Simulation summary

Q: What does r2SCAN+rVV10 give for one gold atom on a free-standing graphene sheet with a 21.8° tilt boundary of 5- and 7-membered carbon rings (remark: this method missed its lab check)?
A: The maximum binding energy over all sites, relative to the free atom (positive = bound) is 0.74 eV, the saddle-point energy for permeation relative to the free atom is 6.18 eV, the E_f at the lowest-energy site (μ_Au = bulk Au) is 3.07 eV, the formation energy of the pass-through transition state, referenced to bulk Au is 9.99 eV, the energy at the most stable site relative to an adatom on the pristine sheet is -0.24 eV and the transition-state energy for passing through the sheet, relative to an adatom on the pristine sheet is 6.68 eV.

Q: What does RPBE on r2SCAN+rVV10 geometries give for Li single atom + V_S(top) in free-standing 1H-MoS2 monolayer (remark: the same calculation in r2SCAN+rVV10 missed its lab check)?
A: The maximum binding energy over all sites, relative to the free atom (positive = bound) is 2.30 eV, the saddle-point energy for permeation relative to the free atom is 2.76 eV, the energy at the most stable site relative to an adatom on the pristine sheet is -0.89 eV and the transition-state energy for passing through the sheet, relative to an adatom on the pristine sheet is 4.16 eV.

Q: What does r2SCAN give for interstitial O paired with Ta substituting for Cu in Cu [No. 225] (supercell of 108 sites, pair distance 4.13 Å, 1 shared host neighbour, O with 6 neighbouring Cu) (remark: not checked against measurements)?
A: The pair binding energy (positive when binding is favorable) is 0.065 eV.

Task: estimate the HSE06+rVV10 on r2SCAN+rVV10 geometries result for h-BN monolayer, free-standing, with a 21.8° tilt grain boundary of 5- and 7-membered rings with like-atom B-B bonds, and one Fe atom (remark: the same calculation in r2SCAN+rVV10 missed its lab check).
Answer: maximum binding energy over all sites, relative to the free atom (positive = bound) 0.61 eV, saddle-point energy for permeation relative to the free atom 1.76 eV, energy at the most stable site relative to an adatom on the pristine sheet -0.61 eV and transition-state energy for passing through the sheet, relative to an adatom on the pristine sheet 1.75 eV

Task: estimate the r2SCAN+rVV10 result for one rhenium atom on a free-standing graphene sheet with a 21.8° tilt boundary of 5- and 7-membered carbon rings (remark: this method missed its lab check; a second code binds it more weakly).
Answer: maximum binding energy over all sites, relative to the free atom (positive = bound) 0.70 eV and saddle-point energy for permeation relative to the free atom 2.29 eV

Task: estimate the rev-vdW-DF2 on r2SCAN+rVV10 geometries result for one Cd atom on free-standing graphene with a four-atom hole (one C and its three neighbours) whose 6 rim atoms each carry one H (remark: the same calculation in r2SCAN+rVV10 missed its lab check).
Answer: maximum binding energy over all sites, relative to the free atom (positive = bound) 0.17 eV, saddle-point energy for permeation relative to the free atom 2.34 eV, energy at the most stable site relative to an adatom on the pristine sheet -0.03 eV and transition-state energy for passing through the sheet, relative to an adatom on the pristine sheet 2.48 eV

Q: What does r2SCAN+rVV10 give for one W atom on free-standing monolayer 1T-HfS2 with two S vacancies, one in each face and as close as they can be (remark: this method missed its lab check)?
A: The maximum binding energy over all sites, relative to the free atom (positive = bound) is 5.22 eV, the saddle-point energy for permeation relative to the free atom is -3.80 eV, the E_f at the lowest-energy site (μ_W = bulk W) is 3.14 eV, the formation energy of the pass-through transition state, referenced to bulk W is 4.56 eV, the energy at the most stable site relative to an adatom on the pristine sheet is -0.89 eV and the transition-state energy for passing through the sheet, relative to an adatom on the pristine sheet is 0.52 eV.

Task: estimate the r2SCAN+rVV10 result for one Ta atom on free-standing monolayer 1H-WS2 with two neighbouring S vacancies in the upper face (remark: this method missed its lab check).
Answer: maximum binding energy over all sites, relative to the free atom (positive = bound) 6.71 eV, E_f at the lowest-energy site (μ_Ta = bulk Ta) 1.60 eV and energy at the most stable site relative to an adatom on the pristine sheet -4.36 eV